Calculations on TiFe₂Cd intermetallic (P4/mmm) with r2SCAN meta-GGA (remark: doubtful: it relaxed to a cell whose proportions differ from the given one's by over 8%) yield a lowest ω_opt(Γ) (< 0 if imaginary) of 63.62 1/cm.

With HSE06 hybrid DFT, we obtain for Ca₂PdAu₃In₂ intermetallic (P3m1) an atomic volume of 22.1 Å^3/atom.